atomic H adsorbed on Co/Si-terminated CoSi(100) precovered with 6.8 CH3 per nm², 1.17 nm² cell
functional: rev-vdW-DF2
adsorbate net charge from Bader charge analysis: -0.26 e
ΔΦ_ads: 0.00 eV
upper end of the adsorbate's harmonic vibrational spectrum: 1379 cm⁻¹

N₂O adsorbed on the (0001) surface of ruthenium precovered with 2.9 tmm per nm², 1.02 nm² cell, tmm: trimethylenemethane
functional: rev-vdW-DF2
adsorbate net charge from Bader charge analysis: -1.27 e
ΔΦ_ads: 0.47 eV
upper end of the adsorbate's harmonic vibrational spectrum: 910 cm⁻¹

CF₃CHO adsorbed on I-precovered Ir(111) with 2.9 I atoms per nm², slab cell with a surface area of 1.03 nm²
functional: rev-vdW-DF2
adsorbate net charge from Bader charge analysis: -0.65 e
ΔΦ_ads: 0.46 eV
upper end of the adsorbate's harmonic vibrational spectrum: 2834 cm⁻¹

BF₃ on the bare copper (100) surface, non-dissociative adsorption, θ = 0.99 nm⁻²
functional: r²SCAN+rVV10
Q_Bader(adsorbate), net: -0.07 e
change in work function on adsorption (ΔΦ): -0.08 eV